First-principles data

Q: What does r2SCAN+rVV10 give for Ba3FeUS6 (R-3c) (at 600 K)?
A: The lattice thermal conductivity κL is 0.86 W/mK, the kL (no isotope scattering) is 0.86 W/mK, the lattice thermal conductivity κL for 100 nm grains is 0.72 W/mK, the lattice thermal diffusivity is 0.54 mm²/s, the volumetric specific heat at constant volume is 1.60 MJ/(m³ K) and the heat-capacity-weighted mean anharmonic linewidth relative to frequency (%) is 7.6.

Task: estimate the r2SCAN result for columbite-type Nb2MgO6 (for T = 300 K).
Answer: lattice thermal conductivity κL 6.1 W/mK, kL (no isotope scattering) 6.2 W/mK, lattice thermal conductivity κL for 100 nm grains 4.3 W/mK, lattice thermal diffusivity 2.3 mm²/s, volumetric specific heat at constant volume 2.70 MJ/(m³ K) and heat-capacity-weighted mean anharmonic linewidth relative to frequency (%) 1.7

Q: What does r2SCAN+rVV10 give for orthorhombic ZrMnBa2Se5 (Cmc2_1) (for T = 600 K)?
A: The a-axis phonon thermal conductivity κph is 1.1 W/mK, the LTC along the b-axis is 0.51 W/mK and the c-axis lattice thermal conductivity is 0.54 W/mK.

Task: estimate the r2SCAN+rVV10 result for monoclinic Sr5BaS6 (C2/m) (for T = 600 K).
Answer: lattice thermal conductivity κL 3.2 W/mK, kL (no isotope scattering) 3.2 W/mK, lattice thermal conductivity κL for 100 nm grains 2.1 W/mK, lattice thermal diffusivity 2.2 mm²/s, volumetric specific heat at constant volume 1.45 MJ/(m³ K) and heat-capacity-weighted mean anharmonic linewidth relative to frequency (%) 3.1

Task: estimate the r2SCAN+rVV10 result for rhombohedral AcHICl (R3m) (for T = 600 K).
Answer: lattice thermal conductivity κL 1.9 W/mK, kL (no isotope scattering) 1.9 W/mK, lattice thermal conductivity κL for 100 nm grains 1.4 W/mK, lattice thermal diffusivity 1.5 mm²/s, volumetric specific heat at constant volume 1.33 MJ/(m³ K) and heat-capacity-weighted mean anharmonic linewidth relative to frequency (%) 5.2

Q: What does r2SCAN+rVV10 give for tetragonal Sr4SeS3 (P4/mmm) (for T = 600 K)?
A: The lattice thermal conductivity κL is 4.2 W/mK, the kL (no isotope scattering) is 4.3 W/mK, the lattice thermal conductivity κL for 100 nm grains is 2.9 W/mK, the lattice thermal diffusivity is 2.9 mm²/s, the volumetric specific heat at constant volume is 1.46 MJ/(m³ K) and the heat-capacity-weighted mean anharmonic linewidth relative to frequency (%) is 2.8.

Q: What does r2SCAN+rVV10 give for monoclinic MnYTe3 (P2_1/m) (for T = 300 K) (remark: metallic, and in good metals electrons carry most of the heat; the lattice part leaves out scattering by electrons, so may be too high)?
A: The a-axis phonon thermal conductivity κph is 0.99 W/mK, the LTC along the b-axis is 1.8 W/mK and the c-axis lattice thermal conductivity is 1.5 W/mK.

Task: estimate the r2SCAN result for tetragonal Mn2BaAsP (I4mm) (for T = 300 K).
Answer: a-axis phonon thermal conductivity κph 5.3 W/mK, LTC along the b-axis 5.3 W/mK and c-axis lattice thermal conductivity 2.7 W/mK

Q: What does r2SCAN give for beta′-MoO3 (for T = 300 K)?
A: The lattice thermal conductivity κL is 4.6 W/mK, the kL (no isotope scattering) is 4.6 W/mK, the lattice thermal conductivity κL for 100 nm grains is 4.0 W/mK, the lattice thermal diffusivity is 2.1 mm²/s, the volumetric specific heat at constant volume is 2.25 MJ/(m³ K) and the heat-capacity-weighted mean anharmonic linewidth relative to frequency (%) is 2.4.

Q: What does r2SCAN+rVV10 give for trigonal Ga2Mg2Se5 (P-3m1) (for T = 300 K)?
A: The a-axis phonon thermal conductivity κph is 7.5 W/mK, the LTC along the b-axis is 7.5 W/mK and the c-axis lattice thermal conductivity is 0.99 W/mK.

As measured, Ca2GeO4 (cunyite, Pnma) has a thermal conductivity of 0.03 W/(cm K) (298 K, Cr4+-doped laser crystal).
Q: What does r2SCAN give for orthorhombic Ca2GeO4 (Pnma) (for T = 300 K)?
A: The lattice thermal conductivity κL is 7.0 W/mK, the kL (no isotope scattering) is 7.2 W/mK, the lattice thermal conductivity κL for 100 nm grains is 4.5 W/mK, the lattice thermal diffusivity is 3.2 mm²/s, the volumetric specific heat at constant volume is 2.21 MJ/(m³ K) and the heat-capacity-weighted mean anharmonic linewidth relative to frequency (%) is 1.6.

Task: estimate the r2SCAN result for Ge3SiO8 (P3221) (at 600 K).
Answer: a-axis phonon thermal conductivity κph 2.0 W/mK, LTC along the b-axis 2.0 W/mK and c-axis lattice thermal conductivity 4.2 W/mK

Q: What does r2SCAN give for monoclinic Cr3Se3S (Cm) (for T = 600 K) (remark: metallic, and in good metals electrons carry most of the heat; the lattice part leaves out scattering by electrons, so may be too high)?
A: The a-axis phonon thermal conductivity κph is 2.0 W/mK, the LTC along the b-axis is 3.3 W/mK and the c-axis lattice thermal conductivity is 2.0 W/mK.

Task: estimate the r2SCAN result for hexagonal Mg3BN3 (P6_3/m) (for T = 300 K).
Answer: a-axis phonon thermal conductivity κph 14 W/mK, LTC along the b-axis 14 W/mK and c-axis lattice thermal conductivity 14 W/mK

Task: estimate the r2SCAN result for monoclinic CdCu2GeSe3S (Cm) (for T = 300 K).
Answer: a-axis phonon thermal conductivity κph 4.5 W/mK, LTC along the b-axis 3.9 W/mK and c-axis lattice thermal conductivity 4.1 W/mK

Task: estimate the r2SCAN result for monoclinic Ba3P3N7 (P2/c) (for T = 600 K).
Answer: a-axis phonon thermal conductivity κph 3.5 W/mK, LTC along the b-axis 1.8 W/mK and c-axis lattice thermal conductivity 4.9 W/mK

Q: What does r2SCAN give for monoclinic In2BaSi3O10 (P2_1/m) (for T = 600 K)?
A: The lattice thermal conductivity κL is 2.1 W/mK, the kL (no isotope scattering) is 2.1 W/mK, the lattice thermal conductivity κL for 100 nm grains is 1.8 W/mK, the lattice thermal diffusivity is 0.74 mm²/s, the volumetric specific heat at constant volume is 2.87 MJ/(m³ K) and the heat-capacity-weighted mean anharmonic linewidth relative to frequency (%) is 3.8.

Task: estimate the r2SCAN result for MgMnIn4S8 (R3m) (at 600 K).
Answer: lattice thermal conductivity κL 2.5 W/mK, kL (no isotope scattering) 2.5 W/mK, lattice thermal conductivity κL for 100 nm grains 1.5 W/mK, lattice thermal diffusivity 1.4 mm²/s, volumetric specific heat at constant volume 1.81 MJ/(m³ K) and heat-capacity-weighted mean anharmonic linewidth relative to frequency (%) 5.1

Q: What does r2SCAN give for rhombohedral ZnSmPO (R-3m) (for T = 600 K)?
A: The a-axis phonon thermal conductivity κph is 5.1 W/mK, the LTC along the b-axis is 5.1 W/mK and the c-axis lattice thermal conductivity is 2.8 W/mK.

Task: estimate the r2SCAN result for Ca2MnWN4 (Pmn21) (at 600 K).
Answer: a-axis phonon thermal conductivity κph 4.9 W/mK, LTC along the b-axis 3.3 W/mK and c-axis lattice thermal conductivity 5.1 W/mK

Task: estimate the r2SCAN result for triclinic Ga7InO12 (P-1) (for T = 600 K).
Answer: a-axis phonon thermal conductivity κph 4.8 W/mK, LTC along the b-axis 5.2 W/mK and c-axis lattice thermal conductivity 6.0 W/mK

Task: estimate the r2SCAN+U result for orthorhombic Fe2MgO4 (Cmcm) (for T = 300 K).
Answer: lattice thermal conductivity κL 5.0 W/mK, kL (no isotope scattering) 5.0 W/mK, lattice thermal conductivity κL for 100 nm grains 4.0 W/mK, lattice thermal diffusivity 1.5 mm²/s, volumetric specific heat at constant volume 3.30 MJ/(m³ K) and heat-capacity-weighted mean anharmonic linewidth relative to frequency (%) 5.7

Task: estimate the r2SCAN+rVV10 result for cubic AlIn7Sb8 (F-43m) (for T = 600 K).
Answer: lattice thermal conductivity κL 4.7 W/mK, kL (no isotope scattering) 4.7 W/mK, lattice thermal conductivity κL for 100 nm grains 2.3 W/mK, lattice thermal diffusivity 3.9 mm²/s, volumetric specific heat at constant volume 1.21 MJ/(m³ K) and heat-capacity-weighted mean anharmonic linewidth relative to frequency (%) 2.2

Q: What does r2SCAN give for RbIn(SeO3)2 (Pnma) (at 300 K)?
A: The lattice thermal conductivity κL is 1.0 W/mK, the kL (no isotope scattering) is 1.0 W/mK, the lattice thermal conductivity κL for 100 nm grains is 0.90 W/mK, the lattice thermal diffusivity is 0.53 mm²/s, the volumetric specific heat at constant volume is 1.89 MJ/(m³ K) and the heat-capacity-weighted mean anharmonic linewidth relative to frequency (%) is 5.4.